Computed values

Compound & System & Method & Remark & Lowest-formation-energy charge state with the Fermi level at the valence band edge of amorphous HfO$_2$ [e] & Equilibrium charge state at E$_F$ = E$_C$ in a-HfO$_2$ [e] \\
\hline
an O vacancy with added 2 F near the interface of amorphous HfO2 on amorphous SiO2 & 2.0 Å into the amorphous HfO2 from interface 1 & HSE06 & one site in one model; shallow levels aren't counted & 2 & 0.00 \\
an O vacancy near the interface of amorphous HfO2 on amorphous Al2O3 & 0.1 Å into the amorphous Al2O3 from interface 1 & r2SCAN & one site in one model; shallow levels aren't counted; the defect moves or rebonds away from this site; a lower structure may be missing & 2 & -1 \\